Calculated properties

GGA-PBEsol run on α-cristobalite SiO₂(101) surface with 4.9 single silanol groups per nm², band of the Mo-C stretch of C bonded to Mo and O (one mode per cell) at the reacting site after the step Mo(CO)6 → Mo(CO)5* + CO, 1.6 nm² per periodic cell (remark: not checked against measurements; the product may have lower forms) finished: integrated IR absorption intensity per cell, polarised along the surface normal = 0.1 km/mol